[PBEsol] orthorhombic BaMgAg2Zn in Imm2, #44: a-axis lattice constant = 4.320 Å, lattice parameter b = 4.424 Å, lattice constant c = 12.36 Å, ρ = 6.225 g/cc, avg. NN distance r_NN = 2.854 Å
[HSE06] MgCdSe2 in I-42d: computed band gap E_g = 2.50 eV
[PET-OMAD-S (machine-learned potential)] hexagonal K3Bi in P6_3/mmc, #194 (remark: without LO-TO splitting): highest Γ-point phonon frequency = 123 1/cm
[LDA+U] Cd2Be4S5Se in R3m: atomic volume = 17.4 Å³/atom